Simulation summary

formula	space group	functional	rigidity modulus [GPa]	Young modulus [GPa]
Co3IrGa4	Im-3m	GGA-PBEsol	64	173
NiAs-type BeTe	P63/mmc	r2SCAN+rVV10	17	48
LaThSbSiO4	Pbcm	r²SCAN	50	131
Li2Zn4O5	Pnnm	r²SCAN	44	119
V3ZnC2	P63/mmc	r²SCAN	135	330
LaFe6Pt2TlSb24	R-3	r²SCAN	66	160
Mg2ThSiN4	P3121	r²SCAN	74	188
Ba2FeScO6	P63mc	r2SCAN+U	65	163
Ba3V2S8	I-43d	r²SCAN	11	29
Cu2TiO3	Pmmn	r2SCAN+U+rVV10	26	69
skutterudite NiP3	-	r²SCAN	85	209
Ca5Pb3Zr8O24	R3	r²SCAN	72	186
La2ThGeNb2O12	C2/c	r²SCAN	49	133
Ba2ZnP2	Ibam	r²SCAN	23	58
InWO4	Pnma	r²SCAN	22	49
Sc2Ti2O7	Cm	r²SCAN	62.1	166
NbF3	Pm-3m	r²SCAN	28	77
TaNbO3F3	R3m	r²SCAN	66	173
TiWRe2	R-3m	GGA-PBEsol	150	386
LiIrIn2	Fm-3m	r2SCAN+rVV10	44	118
Ba2MgMoO6	Fm-3m	r2SCAN+U	82	204
Dy2MoO6	P2/c	r²SCAN	74.6	194
Cu2Pd3O8	P-1	r2SCAN+U	41	106
Bi2SnS4	R-3m	r2SCAN+rVV10	20	52
TaAlSi	Cmcm	GGA-PBEsol	106	262
β-MnO2	-	r2SCAN+U	118	306
YAsO3	P41212	r2SCAN+rVV10	39	104
La3Mg2P2Se2	R-3m	r2SCAN+rVV10	43	108
Mg2IrAg	Fm-3m	r²SCAN	32	88
La2NiS	Cmcm	r²SCAN	23	61
Pt2SnSiSe2	R3	r2SCAN+rVV10	71	181
Pb7Mn2Si6O21	R3c	r²SCAN	32	81